Calculated properties

| compound | space group | functional | optical anisotropy Δn | RI |
|---|---|---|---|---|
| ZnOHI | Cc | r²SCAN, of the electrons alone, at long wavelengths | 0.158 | 1.831 |
| Pb2RaF6 | P-3m1 | HSE06, of the electrons alone, at long wavelengths | 0.008 | 1.649 |